1. Ti substituting for Ni at the Σ7 (321)[-111] symmetric tilt grain boundary in CsCl-type NiAl, one solute atom per 0.92 nm²: RPBE (remark: not checked against measurements) solute segregation energy to the energetically preferred site from a substitutional site in bulk NiAl (negative if bound) -1.01 eV